{"formula": "otherwise H-terminated Si(001)-(2×1)", "case": "reaction GeH2* → Ge* + H2(g) (elimination from an adsorbed fragment; the group's H leaves with one of its own H atoms) bridging neighbouring atoms of two dimers in one row (Si and Si), 2.36 nm² supercell", "xc": "r2SCAN+rVV10", "zero-point correction to the activation barrier [eV]": -0.12, "zero-point correction to the reaction energy (to the separated products) [eV]": -0.13}
{"formula": "α-cristobalite SiO2(101) with 4.9 single silanols per nm²", "case": "reaction O-TaCl4* + AlMe3 → O-TaMeCl3* + AlMe2Cl (ligand swap with a co-reactant; following O-H* + TaCl5 → O-TaCl4* + HCl; the grafted Ta is bonded to one O and one OH of the surface), 1.63 nm² cell", "xc": "r2SCAN+rVV10", "zero-point correction to the activation barrier (from the adsorbed state) [eV]": 0.00, "zero-point correction to the transition-state energy (relative to the separated reactants) [eV]": 0.01, "zero-point correction to the adsorption energy before reaction [eV]": 0.01, "zero-point correction to the reaction energy (from the separated reactants to the separated products) [eV]": 0.01}